O→Si⁴⁺→O hopping pathway for O in a-SiO2 (structure E, site 38, θ(Si-O-Si) = 123°, 116°) by r²SCAN (CP2K, relaxed) => formation energy relative to the atom in crystalline Si 3.94 eV, energy change in the hop 0.541 eV